We ran GGA-PBE on the (001) surface plane of PdSb2 [Pa-3] (slab thickness = 6.5 Å) and found that its work function is 4.49 eV.
We ran GGA-PBEsol on Mg2Cd4SeTe5 [Cm] and found that its density is 5.122 g/cm³, its mean distance to the nearest neighbour is 2.731 Å, its lattice constant a is 23.45 Å, its lattice constant b is 4.540 Å, its lattice constant c is 7.402 Å and its β of the conventional cell is 90.03 °.
We ran DFT-LDA on hexagonal CdH2O2 and found that its mean electron mass is 0.31 m_e.
We ran GGA-PBEsol on the (11-20) surface plane of Mg2SSe [P3m1] (slab thickness = 8.3 Å) and found that its ionization energy is 6.19 eV.